crystal; symmetry; case; functional; electron affinity [eV]
ordered Cd0.5Hg0.5Se0.5Te0.5(11-20); P3m1, #156; film thickness 4.4 Å; DFT-LDA; 3.93
Cu2NI; C2; (100) surface, 4.7 Å film; DFT (PBEsol); 5.03
ordered Ge0.5Si0.5O2(010); P21212, #18; film thickness 9.4 Å; DFT (PBEsol); 4.28
NaHS; -; (100)-cut slab, thickness t ≈ 11 Å (ordered-cell indices), Ag substitution at the outermost Na sites; LDA+SOC; 4.35